[r2SCAN meta-GGA] t-Fe3B(101) surface (I-4): surface energy γ = 2.6 J m-2
[r²SCAN+U] K3CoO4 (Fmm2): V/N = 17 A^3/atom
[r²SCAN+rVV10] Cs4Fe3AuAl3H18(010) surface (P-1), no spin: surface energy γ = 0.4 J m-2
[HSE06 hybrid DFT] K2Sn2O3 (C2/m): theoretical band gap = 1.7 eV
[r²SCAN+rVV10] HgMo3Se6(0001) surface (P-3m1): surface energy γ = 0.3 J m-2
[r²SCAN, harmonic] ε-TaN (P-62m): lowest Γ-point optical phonon frequency (r2SCAN, negative if imaginary) = 149 1/cm, highest zone-centre mode frequency from r²SCAN, neglecting LO–TO splitting = 696 1/cm, minimum r2SCAN phonon frequency at cell-doubling zone-boundary points (negative if imaginary) = 106 1/cm, r²SCAN minimum phonon frequency (negative if imaginary, otherwise set to 0) = 0 1/cm, phonon cutoff frequency from r2SCAN = 712 1/cm, mean phonon wavenumber at the r²SCAN level = 400 1/cm
[r²SCAN+rVV10] CsIn5Te8(001) surface (P2): surface energy γ = 0.2 J m-2
[r2SCAN meta-GGA] Ge3P4 (Pnma), temperature: 300: lattice contribution to the thermal conductivity at room temperature, maximized over direction (Boltzmann equation, r2SCAN functional) = 47.25 W/mK, average lattice thermal conductivity κL at room temperature without isotope scattering (Boltzmann transport equation, r2SCAN) = 23.66 W/mK, τ_4ph⁻¹/τ_tot⁻¹ for heat-carrying modes (r2SCAN-BTE, T = 300 K) = 8.4 %, MFP below which phonons contribute 50% of κ_lat at room temperature (r²SCAN, BTE) = 128.2 nm, lattice thermal conductivity along the a axis at room temperature from the Boltzmann transport equation with r2SCAN = 3.84 W/mK, lattice contribution to the thermal conductivity along b at room temperature (Boltzmann transport, r2SCAN meta-GGA) = 10.49 W/mK
[r2SCAN meta-GGA] Li3CaB6C6 (P-31m): V/N = 9 A^3/atom
[r2SCAN meta-GGA] Ta6Mo2FeBe3(11-20) surface (P-3m1): surface energy γ = 2.6 J m-2
[r2SCAN meta-GGA] MoTc4BeSi2(101) surface (I4/mcm): electron work function = 4.7 eV
[r2SCAN meta-GGA] RuGaAl (I4mm): bulk modulus K = 185 GPa
[r2SCAN meta-GGA] Sc2B3O (R-3m): ΔHf = -1.5 eV atom⁻¹
[phonons alone in r²SCAN, at 300 K] LiN2 (R-3m): r2SCAN electron mean free path at room temperature = 5.0 nm
[the Bethe-Salpeter equation (on r²SCAN's bands)] GeNbCl6F2 (C2/m): Bethe-Salpeter binding energy Eb of the first singlet exciton = 2.226 eV, splitting between the lowest singlet and the lowest bright exciton = 1583 meV, offset above S1 of the lowest singlet exciton that is not optically dark = 1583 meV, singlet–triplet exchange splitting of the lowest exciton = 476.4 meV
[r²SCANh] Zr3TaO3NS4 (P21): net spin moment = 0.0 μ_B/atom
[r2SCAN meta-GGA] Ag2In4Se7 (C2): high-frequency dielectric constant ε∞ (r2SCAN) = 7.60
[r²SCAN+rVV10] ThTe2S (Cmcm), (010) surface: surface energy γ = 0.2 J m-2
[r²SCAN+DMFT at 600 K with a fixed double counting] Co7Pt (Fm-3m): sensitivity of the electrical resistivity to a factor-of-ten decrease in the assumed scattering rate = 47 %
[HSE06 hybrid DFT] Pr2IBrCl4 (Pm) (remark: 4f levels left out): theoretical band gap = 4.5 eV
[HSE06 hybrid DFT] K2ZnSnTe4 (I-42m): theoretical lowest direct bandgap = 1.60 eV
[r²SCAN+rVV10] Cd3Sn (I4/mmm): ΔHf = 0.1 eV atom⁻¹
[r²SCAN0] Cs4Re2O9 (P4/n): net spin moment = 0.0 μ_B/atom
[DFT (PBEsol)] Cu2Ga4Bi (I4/mmm): bulk modulus K = 59 GPa